First-principles data

RPBE-D3//r2SCAN+rVV10 gives GeMe4 adsorbed on α-cristobalite SiO2(101) with 4.9 single silanols per nm² (coverage 0.61 per nm², intact) (remark: the same calculation in r2SCAN+rVV10 missed its lab check) an adsorption energy (negative if bound) of -0.43 eV.